Simulation summary

Calculations on the reaction O-Si(OEt)3* + OH → O-Si(OEt)2(OCHMe)* + H2O (hydrogen abstraction by a radical; following O-H* + Si(OEt)4 → O-Si(OEt)3* + EtOH; the grafted Si is bonded to one O of the surface) on (101) face of α-cristobalite (SiO₂) bearing 4.9 single silanols (≡Si–OH) per square nanometre (cell area 1.63 nm²) with HSE06-D3(BJ)//r²SCAN+rVV10 yield a computed thin-slab band gap including surface states before the reaction of 7.06 eV, an ε_HOMO of the starting slab relative to the vacuum level of -8.00 eV, a slab ε_LUMO referenced to the vacuum level (before reaction) of -0.94 eV, a computed band gap of the thin slab after the reaction step (surface states included, any gas-phase product removed) of 3.67 eV, an energy of the slab's highest occupied state with respect to vacuum after reaction and desorption of any gaseous byproduct of -4.85 eV and a slab LUMO energy relative to vacuum after the reaction step (any gaseous product removed) of -1.17 eV.
Calculations on the gas-phase reaction Ru(cymene)(tmm) + CH₃ → Ru(cyclo[C(CH(CH₂)(CH₃))CHCHC(CH₃)CHCH])(tmm) + CH₄ (cymene: p-cymene, tmm: trimethylenemethane) with PW6B95-D3(BJ)//ωB97X-D3(BJ) (remark: the same calculation in ωB97M-V missed its lab check on activation energies) yield a doublet TS enthalpy relative to isolated reactants (T = 298 K) of 43.3 kJ mol⁻¹.